Computed values

Calculations on a Cd atom occupying a Ga lattice site (site 2 of 2) in hexagonal digallium trisulfide (1 out of 12) with LDA yield a calculated highest occupied to lowest unoccupied eigenvalue gap of 0.420 eV. Calculations on CaO5V2 (Pmmn) with HSE yield a calculated highest occupied to lowest unoccupied eigenvalue gap of 3.374 eV and a largest atomic spin magnetic moment of 0.774 Bohr magnetons. With PBEsol+D3(BJ), we obtain for a Zn atom occupying a Bi lattice site (next to 3 Bi) in sulphotsumoite (Bi3STe2) (Zn doping level: 5.56%) (remark: doubtful: the moment doesn't fit the electron count, so bands are partly filled on this k-mesh) a calculated highest occupied to lowest unoccupied eigenvalue gap of 0.000 eV. With r2SCAN+D3(BJ), we obtain for a Lu atom occupying a Hf lattice site (site 3 of 4) in Hf4SSe3Te4 (Pm) (1 out of 8) a calculated highest occupied to lowest unoccupied eigenvalue gap of 0.000 eV. With vdW-DF3-opt2, we obtain for a P atom occupying a S lattice site in ordered ReS0.5Te1.5 (P-1) (1 out of 6) a calculated highest occupied to lowest unoccupied eigenvalue gap of 0.000 eV. With GGA-PBEsol, we obtain for a P atom occupying a S lattice site in AuCsS (Cmcm) (1 out of 8) a calculated highest occupied to lowest unoccupied eigenvalue gap of 0.271 eV. With HSE, we obtain for ordered Sn0.1875Ge0.8125 (Cm) a calculated highest occupied to lowest unoccupied eigenvalue gap of 0.123 eV. With r²SCAN, we obtain for an As atom occupying a N lattice site (site 1 of 4) in Al5Ga2N7 (Imm2) (As doping level: 14.3%) a calculated highest occupied to lowest unoccupied eigenvalue gap of 0.000 eV. With PBEsol0, we obtain for Rh substituting for W in CaWO4 (I41/a) (12.5% Rh) a calculated highest occupied to lowest unoccupied eigenvalue gap of 2.498 eV, a total spin moment per cell of 1 Bohr magnetons and a largest atomic spin magnetic moment of 0.394 Bohr magnetons. Calculations on a Ru atom occupying a Zr lattice site in monoclinic zirconium(IV) oxide (P2_1/c) (Ru doping level: 12.5%) with BLYP yield a calculated highest occupied to lowest unoccupied eigenvalue gap of 0.022 eV. With GGA-PBEsol, we obtain for a neutral Cd-on-P antisite (next to 1 Ag, 3 Cd and 3 La) in LaAgCdP2 (P3m1) (30-atom cell) a calculated highest occupied to lowest unoccupied eigenvalue gap of 0.000 eV. Calculations on tetradymite-type Sb2SeTe2 with optB88-vdW yield a calculated highest occupied to lowest unoccupied eigenvalue gap of 0.040 eV. Calculations on a neutral missing Cl atom in Cl6GeTlV (P312) (cell size N_atoms = 27) with LC-ωPBE yield a calculated highest occupied to lowest unoccupied eigenvalue gap of 5.832 eV, a total spin moment per cell of 7 Bohr magnetons and a largest atomic spin magnetic moment of 2.578 Bohr magnetons. With HSE, we obtain for a Mo atom occupying a Hf lattice site in cubic trihafnium tetranitride (1 out of 12) a calculated highest occupied to lowest unoccupied eigenvalue gap of 0.763 eV. Calculations on a Bi atom occupying a Te lattice site (site 1 of 3) in monoclinic diarsenic tritelluride (Bi doping level: 16.7%) with HSE06+D3(BJ) yield a calculated highest occupied to lowest unoccupied eigenvalue gap of 0.000 eV. With HISS+SOC, we obtain for a vanadium atom occupying a Nb lattice site in N7Nb2Ta5 (P-6m2) (V doping level: 12.5%) a calculated highest occupied to lowest unoccupied eigenvalue gap of 0.043 eV. Calculations on a neutral missing Sb atom in Bi2SbSe3 (P-3m1) (cell size N_atoms = 36) with TM yield a calculated highest occupied to lowest unoccupied eigenvalue gap of 0.000 eV. With vdW-DF, we obtain for Nb2AsP (C2) (remark: doubtful) a calculated highest occupied to lowest unoccupied eigenvalue gap of 0.107 eV. With DD-r2SCANH, we obtain for a C atom occupying a N lattice site (site 2 of 4) in Al3GaIn2N6 (R3) (1 out of 24) a calculated highest occupied to lowest unoccupied eigenvalue gap of 1.657 eV, a total spin moment per cell of 1 Bohr magnetons and a largest atomic spin magnetic moment of 0.425 Bohr magnetons. With r²SCAN, we obtain for a neutral Ru-on-Cr antisite in CrFeGeRu (R3m) (cell size N_atoms = 32) (remark: doubtful: the moment doesn't fit the electron count, so bands are partly filled on this k-mesh) a calculated highest occupied to lowest unoccupied eigenvalue gap of 0.000 eV. With r2SCAN+rVV10, we obtain for a Sb atom occupying a P lattice site in AsHgP (P3m1) (1 out of 9) a calculated highest occupied to lowest unoccupied eigenvalue gap of 0.017 eV. Calculations on a Pb atom occupying a Ga lattice site (site 3 of 3) in Al4Ga3InSe8 (P3m1) (1 out of 9) with HSE06+D3(BJ) yield a calculated highest occupied to lowest unoccupied eigenvalue gap of 0.092 eV and a largest atomic spin magnetic moment of 0.140 Bohr magnetons. With LDA, we obtain for Co substituting for Sb (site 1 of 3) in SbTe (P-3m1) (1 in 18) a calculated highest occupied to lowest unoccupied eigenvalue gap of 0.000 eV. Calculations on a S atom occupying a Te lattice site in cubic stannous telluride (S doping level: 12.5%) with HSE (remark: doubtful: the cells may differ in a second way, such as a distortion that only some of them made, so their differences needn't come from the stated change) yield a calculated highest occupied to lowest unoccupied eigenvalue gap of 0.165 eV. With HSE, we obtain for a Mn atom occupying a Sn lattice site in stannite-type Cu2HgSnTe4 (1 out of 4) (remark: doubtful: the moment doesn't fit the electron count, so bands are partly filled on this k-mesh) a calculated highest occupied to lowest unoccupied eigenvalue gap of 0.000 eV, a total spin moment per cell of 3.75 Bohr magnetons and a largest atomic spin magnetic moment of 4.372 Bohr magnetons. Calculations on a Sb atom occupying a Te lattice site (site 2 of 7) in Cd3Hg3MgTe7 (Cm) (1 out of 21) with r²SCAN yield a calculated highest occupied to lowest unoccupied eigenvalue gap of 0.000 eV. Calculations on a neutral missing As atom (site 3 of 4) in AlAs4Ga6Sb3 (Cm) (cell size N_atoms = 42) with GGA-PBEsol yield a calculated highest occupied to lowest unoccupied eigenvalue gap of 0.000 eV. Calculations on a neutral Ga-on-As antisite in Al3AsGaP3 (Amm2) (cell size N_atoms = 32) with LDA (remark: doubtful: the moment doesn't fit the electron count, so bands are partly filled on this k-mesh) yield a calculated highest occupied to lowest unoccupied eigenvalue gap of 0.000 eV. With GGA-PBEsol, we obtain for a neutral Se-on-Te antisite (site 6 of 7) in Ge7SeSnTe7 (P1) (cell size N_atoms = 32) a calculated highest occupied to lowest unoccupied eigenvalue gap of 0.000 eV. Calculations on the neutral Li interstitial in GeLa2S5 (Pbam) (cell size N_atoms = 32) with HSE yield a calculated highest occupied to lowest unoccupied eigenvalue gap of 0.000 eV. Calculations on a P atom occupying a S lattice site (next to 3 Hf) in HfS2Se4Sn2 (P3m1) (1 out of 8) with HSE06+D3(BJ) yield a calculated highest occupied to lowest unoccupied eigenvalue gap of 0.000 eV. With r2SCAN+D3(BJ)-ATM, we obtain for a Ta atom occupying a Sn lattice site (site 1 of 2) in S4SnZr (P1) (1 out of 4) a calculated highest occupied to lowest unoccupied eigenvalue gap of 0.000 eV.